Experiment gives bulk LiCl (NaCl structure, Fm-3m) a band gap of 9.5 eV (approximate value).
Q: What does HSE06@PBE give for the (001) surface of rock-salt LiCl (Fm-3m) (15.4 Å film)?
A: The calculated E_gap is 7.12 eV.